When Ga3MgY (Cmcm) is calculated with DFT-r2SCAN, the mean Bader charge (Y) is 1.65 e, the mean Bader charge (Mg) is 1.54 e and the mean Bader charge (Ga) is -1.06 e.
We ran DFT-r2SCAN on RhGaNa2O4 (P2/m) and found that its mean Bader charge (Na) is 0.87 e, its mean Bader charge (Ga) is 1.92 e, its mean Bader charge (Rh) is 1.28 e and its mean Bader charge (O) is -1.23 e.
When SnCuSbS4 (Imma) is calculated with DFT-r2SCAN, the mean Bader charge (Cu) is 0.62 e, the mean Bader charge (Sn) is 1.58 e, the mean Bader charge (Sb) is 1.29 e and the mean Bader charge (S) is -0.87 e.
We ran DFT-r2SCAN on Zn2GeF6 (P-31m) and found that its mean Bader charge (Zn) is 1.51 e, its mean Bader charge (Ge) is 1.60 e and its mean Bader charge (F) is -0.77 e.
We ran r2SCAN+U on NpNaK2O4 (P2/m) and found that its mean Bader charge (K) is 0.82 e, its mean Bader charge (Na) is 0.87 e, its mean Bader charge (Np) is 2.58 e and its mean Bader charge (O) is -1.27 e.
When Ga2RhMg (P21/c) is calculated with DFT-r2SCAN, the mean Bader charge (Mg) is 1.58 e, the mean Bader charge (Rh) is -1.59 e and the mean Bader charge (Ga) is 0.00 e.
When C18H38N4O7 (C2) is calculated with r2SCAN+rVV10, the mean Bader charge (C) is 0.45 e, the mean Bader charge (H) is 0.16 e, the mean Bader charge (O) is -1.27 e and the mean Bader charge (N) is -1.26 e.
When C4H3Cl2NS (P21/c) is calculated with r2SCAN+rVV10, the mean Bader charge (C) is 0.26 e, the mean Bader charge (H) is 0.12 e, the mean Bader charge (N) is -1.26 e, the mean Bader charge (S) is 0.33 e and the mean Bader charge (Cl) is -0.24 e.
When Mo5W (C2/m) is calculated with DFT-r2SCAN, the mean Bader charge (W) is -0.14 e and the mean Bader charge (Mo) is 0.03 e.
When FeSc6Ge2 (P-62m) is calculated with DFT-r2SCAN, the mean Bader charge (Sc) is 1.33 e, the mean Bader charge (Fe) is -3.26 e and the mean Bader charge (Ge) is -2.37 e.
When CuHf2N (Cmcm) is calculated with DFT-r2SCAN, the mean Bader charge (Hf) is 1.55 e, the mean Bader charge (Cu) is -1.09 e and the mean Bader charge (N) is -2.01 e.
We ran DFT-r2SCAN on GaAu2Ba2 (C2/m) and found that its mean Bader charge (Ba) is 1.25 e, its mean Bader charge (Au) is -1.15 e and its mean Bader charge (Ga) is -0.19 e.
When FrTaF6 (R-3) is calculated with DFT-r2SCAN, the mean Bader charge (Fr) is 0.98 e, the mean Bader charge (Ta) is 3.29 e and the mean Bader charge (F) is -0.71 e.
When TiCr2Si6 (C222) is calculated with DFT-r2SCAN, the mean Bader charge (Ti) is 1.18 e, the mean Bader charge (Cr) is 0.51 e and the mean Bader charge (Si) is -0.37 e.
When half-Heusler BiPdY is calculated with DFT-r2SCAN, the mean Bader charge (Y) is 1.72 e, the mean Bader charge (Pd) is -1.11 e and the mean Bader charge (Bi) is -0.62 e.
When Ni2Sr3Ge3 (Cmcm) is calculated with DFT-r2SCAN, the mean Bader charge (Sr) is 1.31 e, the mean Bader charge (Ni) is -0.59 e and the mean Bader charge (Ge) is -0.91 e.
When TcPbO4 (P21/c) is calculated with DFT-r2SCAN, the mean Bader charge (Pb) is 1.53 e, the mean Bader charge (Tc) is 2.40 e and the mean Bader charge (O) is -0.98 e.
When AgInSn3 (C2/m) is calculated with DFT-r2SCAN, the mean Bader charge (Ag) is -0.32 e, the mean Bader charge (In) is 0.21 e and the mean Bader charge (Sn) is 0.04 e.
When Sn5Ga2In12 (C2/m) is calculated with DFT-r2SCAN, the mean Bader charge (In) is 0.11 e, the mean Bader charge (Ga) is -0.26 e and the mean Bader charge (Sn) is -0.15 e.
When RuNa4H6 (R-3c) is calculated with DFT-r2SCAN, the mean Bader charge (Na) is 0.83 e, the mean Bader charge (Ru) is 0.07 e and the mean Bader charge (H) is -0.56 e.
We ran r2SCAN+rVV10 on Re2OBr8 (P-1) and found that its mean Bader charge (Re) is 1.76 e, its mean Bader charge (O) is -0.92 e and its mean Bader charge (Br) is -0.32 e.
When TlAgFe2Cl8 (R-3) is calculated with r2SCAN+U+rVV10, the mean Bader charge (Tl) is 0.82 e, the mean Bader charge (Ag) is 0.69 e, the mean Bader charge (Fe) is 1.59 e and the mean Bader charge (Cl) is -0.59 e.
We ran DFT-r2SCAN on KCmO2 (R-3m) and found that its mean Bader charge (K) is 0.81 e, its mean Bader charge (Cm) is 2.01 e and its mean Bader charge (O) is -1.41 e.
We ran r2SCAN+U on OsCu2K2O6 (R-3m) and found that its mean Bader charge (K) is 0.86 e, its mean Bader charge (Cu) is 0.85 e, its mean Bader charge (Os) is 2.85 e and its mean Bader charge (O) is -1.05 e.
We ran r2SCAN+rVV10 on TlAuSe (Imma) and found that its mean Bader charge (Tl) is 0.57 e, its mean Bader charge (Au) is -0.14 e and its mean Bader charge (Se) is -0.43 e.
We ran DFT-r2SCAN on Pb3La5S (P63/mcm) and found that its mean Bader charge (La) is 1.38 e, its mean Bader charge (Pb) is -1.82 e and its mean Bader charge (S) is -1.43 e.
We ran DFT-r2SCAN on CoTi10As5 (I422) and found that its mean Bader charge (Ti) is 1.05 e, its mean Bader charge (Co) is -1.55 e and its mean Bader charge (As) is -1.79 e.
We ran r2SCAN+rVV10 on YRbGeS3 (P21/m) and found that its mean Bader charge (Rb) is 0.83 e, its mean Bader charge (Y) is 2.02 e, its mean Bader charge (Ge) is 0.75 e and its mean Bader charge (S) is -1.20 e.
When Li2AlCO7P (P21/m) is calculated with DFT-r2SCAN, the mean Bader charge (Li) is 0.92 e, the mean Bader charge (Al) is 2.61 e, the mean Bader charge (C) is 2.37 e, the mean Bader charge (P) is 3.92 e and the mean Bader charge (O) is -1.53 e.
When Hf4RuRh3 (P4/mmm) is calculated with DFT-r2SCAN, the mean Bader charge (Hf) is 1.60 e, the mean Bader charge (Ru) is -1.59 e and the mean Bader charge (Rh) is -1.61 e.
When AlPt2Pa (P63/mmc) is calculated with DFT-r2SCAN, the mean Bader charge (Pa) is 1.92 e, the mean Bader charge (Pt) is -1.88 e and the mean Bader charge (Al) is 1.83 e.
When ZrCaS3 (Pnma) is calculated with DFT-r2SCAN, the mean Bader charge (Ca) is 1.53 e, the mean Bader charge (Zr) is 2.19 e and the mean Bader charge (S) is -1.24 e.